VSeS (space group P-6m2), at the lattice parameters of WSeS; PBE+D3(BJ) (remark: without LO-TO splitting); highest phonon wavenumber at q = 0 (without LO–TO splitting): 410 cm⁻¹
Hg2Zn2TeSe3 (space group Fmm2); PET-OMat-S (machine-learned potential) (remark: without LO-TO splitting); highest phonon wavenumber at q = 0 (without LO–TO splitting): 189 cm⁻¹
HfZn2Ge (space group P4/mmm); PET-OMat-S (machine-learned potential) (remark: without LO-TO splitting); highest phonon wavenumber at q = 0 (without LO–TO splitting): 200 cm⁻¹
alpha-Co; DFT-LDA (remark: without LO-TO splitting); highest phonon wavenumber at q = 0 (without LO–TO splitting): 292 cm⁻¹
KH2PO3S (space group Cm), (100)-plane biaxial strain: +2%; DFT (PBEsol) (remark: without LO-TO splitting); highest phonon wavenumber at q = 0 (without LO–TO splitting): 2309 cm⁻¹
Ge5C3 (space group P3m1); PET-OMat-S (machine-learned potential) (remark: without LO-TO splitting); highest phonon wavenumber at q = 0 (without LO–TO splitting): 894 cm⁻¹
B1 ZrN; DFT (PBE) (remark: without LO-TO splitting); highest phonon wavenumber at q = 0 (without LO–TO splitting): 477 cm⁻¹
K2WBr3I3 (space group R3m); PET-OMat-S (machine-learned potential) (remark: without LO-TO splitting); highest phonon wavenumber at q = 0 (without LO–TO splitting): 193 cm⁻¹
GaS, 2D sheet, uniaxial strain εyy = +1%, y in-plane and ⊥ shortest lattice vector; RPBE (remark: without LO-TO splitting); highest phonon wavenumber at q = 0 (without LO–TO splitting): 345 cm⁻¹
ZnTlAlO4 (space group R3m); DFT (PBE) (remark: without LO-TO splitting); highest phonon wavenumber at q = 0 (without LO–TO splitting): 631 cm⁻¹
BeTeO4 (space group I-4); DFT (PBEsol) (remark: without LO-TO splitting); highest phonon wavenumber at q = 0 (without LO–TO splitting): 810 cm⁻¹
PtMg2 (space group Fm-3m); MACE-MPA-0 (machine-learned potential) (remark: without LO-TO splitting); highest phonon wavenumber at q = 0 (without LO–TO splitting): 250 cm⁻¹
Co2PdGe (space group Fm-3m); SevenNet-l3i5 (machine-learned potential) (remark: without LO-TO splitting); highest phonon wavenumber at q = 0 (without LO–TO splitting): 244 cm⁻¹
CaGa2P2 (space group P6_3/mmc), 3 GPa; DFT (PBE) (remark: without LO-TO splitting); highest phonon wavenumber at q = 0 (without LO–TO splitting): 330 cm⁻¹
SrSi2 (space group P6/mmm); PBE+D3(BJ) (remark: without LO-TO splitting); highest phonon wavenumber at q = 0 (without LO–TO splitting): 424 cm⁻¹
In2O (space group Pn-3m); PET-OMat-S (machine-learned potential) (remark: without LO-TO splitting); highest phonon wavenumber at q = 0 (without LO–TO splitting): 250 cm⁻¹